Calculated properties

## delafossite CuInO₂, biaxial ε_∥ = +0.75%, (0001) plane
DFT (PBE) results
lowest ω_opt(Γ) (< 0 if imaginary): 121.7 cm⁻¹

## CsCNS in Pnma, +0.5% biaxial strain in the (001) plane
r2SCAN meta-GGA results
direction-averaged hole mass m_h (harmonic mean): 4.571 m0